First-principles data

| Crystal | Case | Functional | Remark | Result |
|---|---|---|---|---|
| vacuum-separated HfO$_{2}$ (011) slab containing 8 cation planes and constructed from the non-centrosymmetric orthorhombic structure (space group Pca2_1) | polarization axis c, -3% applied biaxial strain, 1 OH⁻ bound to the positively poled surface and as many H⁺ to the negatively poled one per 35 Å² cell | r2SCAN+rVV10 | not checked against measurements; it may have no barrier to the lower form; only metastable | average bond length d$_{avg}$ of O coordinated to 2 metal atoms at the surface with positive polarization charge 1.96 Å; mean Bader partial charge on oxygen atoms bridging 2 cations at the face toward which the polarization points -1.25 e; average bond length d$_{avg}$ of O coordinated to 3 metal atoms at the surface with positive polarization charge 2.07 Å; mean Bader partial charge on oxygen atoms bridging 3 cations at the face toward which the polarization points -1.28 e; average cation–OH bond length for 1-fold coordinated OH on the positive polar surface 1.95 Å; average Bader charge of OH coordinated to 1 cation on the positively polarized surface -0.64 e |
| M-phase (P21/c) Hf$_{0.5}$Zr$_{0.5}$O$_{2}$ (100) film with 6 layers of metal ions and vacuum on both sides | Hf/Zr alternating plane by plane, 1×2 in-plane cell, unpassivated | r2SCAN+rVV10 | not checked against measurements | ⟨d$_{M}$–O⟩ for surface μ_2-O 1.97 Å; mean QTAIM charge of surface O with 2 nearest-neighbour cations -1.21 e; ⟨d$_{M}$–O⟩ for surface μ_4-O 2.24 Å; mean QTAIM charge of surface O with 4 nearest-neighbour cations -1.38 e |
| antipolar Pbca ZrO$_{2}$ (100) slab in vacuum (6 cation layers) | indexed with a = 10.1 Å, b = 5.3 Å, c = 5.1 Å, clean slab biaxially strained by +3% | r2SCAN+rVV10 | not checked against measurements; it may have no barrier to the lower form; only metastable | ⟨d$_{M}$–O⟩ for surface μ_2-O 1.98 Å; mean QTAIM charge of surface O with 2 nearest-neighbour cations -1.21 e; ⟨d$_{M}$–O⟩ for surface μ_4-O 2.27 Å; mean QTAIM charge of surface O with 4 nearest-neighbour cations -1.38 e |